Calculated properties

Within r2SCAN, orthorhombic MnFe14Al(131) (Cmmm) is found to have a surface energy of 2.47 J/m2.
Within r2SCAN, the (010) surface of CuGePS (Pca21) is found to have a surface energy of 0.35 J/m2.
cubic Sc16Ge7SbSe32(110) (P-43m) was studied in r2SCAN (remark: perhaps lowered by a distortion), where its surface energy equals 0.51 J/m2.
Within r²SCAN+rVV10, half-Heusler MgPdSb(311) is found to have a surface energy of 1.23 J/m2.
Within r2SCAN, cubic MgIr2Al(331) (Fm-3m) is found to have a surface energy of 2.47 J/m2.
Within r²SCAN+rVV10, the (10-10) surface of Lu5NiPb3 (P63/mcm) (no spin) is found to have a surface energy of 1.14 J/m2.
Within r2SCAN, tetragonal Sm5Zn4In(110) (P4/mmm) is found to have a surface energy of 1.00 J/m2.
triclinic Ag8Hg16AuIn7Se32(001) (P1) was studied in r²SCAN+rVV10, where its surface energy equals 0.44 J/m2.
monoclinic As2O3(001) (P21) was studied in r²SCAN+rVV10, where its surface energy equals 0.15 J/m2.
orthorhombic Rh3Si4(011) (Pnma) was studied in r2SCAN, where its surface energy equals 1.52 J/m2.
monoclinic Ag3In(PO4)2(111) (C2/m) was studied in r2SCAN (remark: may be polar), where its surface energy equals 0.59 J/m2.
Within r2SCAN, A15 Nb3Al(100) (Pm-3n) is found to have a surface energy of 2.23 J/m2.
Within r2SCAN, orthorhombic TbSnGe(021) (Cmcm) is found to have a surface energy of 0.93 J/m2.
The (11-20) surface of LiScSeS (P3m1) was studied in r²SCAN+rVV10, where its surface energy equals 0.83 J/m2.
The (211) surface of ZnIn2O4 (P4122) was studied in r2SCAN (remark: may be polar), where its surface energy equals 1.37 J/m2.
hexagonal Ba3MgIr2O9(11-22) (P63/mmc) was studied in r2SCAN, where its surface energy equals 1.04 J/m2.
cubic Gd4As3(310) (I-43d) was studied in r²SCAN+rVV10, where its surface energy equals 1.21 J/m2.
Within r2SCAN, trigonal HfCu2P2(10-12) (P-3m1) is found to have a surface energy of 0.88 J/m2.
Within r2SCAN, cubic AgCdSb(331) (F-43m) is found to have a surface energy of 0.54 J/m2.
hexagonal LuNiP(10-13) (P63/mmc) (nonmagnetic calculation) was studied in r2SCAN, where its surface energy equals 1.75 J/m2.
monoclinic CuPd5Se8(101) (C2/m) was studied in r2SCAN, where its surface energy equals 0.39 J/m2.
Within r2SCAN, orthorhombic ScWB3(170) (Cmcm) is found to have a surface energy of 2.75 J/m2.
monoclinic CaBiO2Cl(100) (P21/m) was studied in r2SCAN, where its surface energy equals 0.33 J/m2.
Within r²SCAN+D4, monoclinic SbTeSe4(001) (P2/m) is found to have a surface energy of 0.15 J/m2.
orthorhombic Y2NiGaSn5(001) (Amm2) (nonmagnetic calculation) was studied in r2SCAN, where its surface energy equals 0.86 J/m2.
Within r²SCAN+rVV10, triclinic Cu2ZnSiTeS3(100) (P1) is found to have a surface energy of 0.56 J/m2.
tetragonal AlTiN2(001) (P4/mmm) was studied in r2SCAN, where its surface energy equals 1.45 J/m2.
C49 TiSi2(021) (Cmcm) was studied in r2SCAN, where its surface energy equals 1.63 J/m2.
cubic Y3Fe5O12(100) (Ia-3d) was studied in r²SCAN+U (remark: may be polar), where its surface energy equals 1.77 J/m2.
Within r2SCAN, hexagonal Hf6CoGa2(21-30) (P-62m) is found to have a surface energy of 1.97 J/m2.
Within r2SCAN, hexagonal ZrTi2N(0001) (P63/mmc) is found to have a surface energy of 1.94 J/m2.
rhombohedral Zr2Ti3Os(01-12) (R-3m) was studied in r2SCAN, where its surface energy equals 2.15 J/m2.